Simulation summary

formula	symmetry	method	density [g/cm³]	mean distance to the nearest neighbour [Å]	lattice constant a [Å]	lattice constant b [Å]	lattice constant c [Å]	mean distance from Sn to its 4 nearest neighbours [Å]
PbSnMg2PAs3	P1, triclinic	r²SCAN	4.719	2.580	6.053	6.096	7.376	2.594